Computed values

Formula, System, Functional, Remark, Effective coordination number (ECoN) of cation layer 7 from the positive polar face, Effective coordination number (ECoN) of cation layer 8 from the positive polar face
"slab model of the orthorhombic Pca21 HfO2 (101) surface (free-standing, 8 cation layers)", "polar axis along c, 1×2 cell, F⁻ adsorption on the positive face and F-for-O substitution on the negative face, 3 of each per 73 Å² cell", r2SCAN+rVV10, not checked against measurements, 6.4, 5.0